Calculated properties

Within PET-OMat-S (machine-learned potential), Co2NiPtCu4 in P4mm (superlattice, 2/2 stacking) is found to have a cell volume per atom of 12.0 Å³ per atom.
MoWSi2C4 in P3m1 (1 + 1 superlattice) was studied in DFT (PBEsol), where its cell volume per atom equals 11.5 Å³ per atom.
Within PET-OMAD-S (machine-learned potential), Cs2TlInCl6 in R3m (superlattice, 2/2 stacking) is found to have a cell volume per atom of 33.2 Å³ per atom.
Within GFN1-xTB (tight binding), GaAl2PAs2 in Imm2 is found to have a cell volume per atom of 22.1 Å³ per atom.
AlGaP2 in P-4m2 (superlattice, 1/1 stacking) was studied in GFN1-xTB (tight binding), where its cell volume per atom equals 21.9 Å³ per atom.
Within MACE-MPA-0 (machine-learned potential), MgZnS2 in P3m1 is found to have a cell volume per atom of 21.7 Å³ per atom.
Ga3AsSb2 in P3m1 was studied in PET-OMat-S (machine-learned potential), where its cell volume per atom equals 27.9 Å³ per atom.
Pt2NiPdSi2 in P-4m2 (superlattice, 1/1 stacking) was studied in DFT (PBEsol), where its cell volume per atom equals 14.6 Å³ per atom.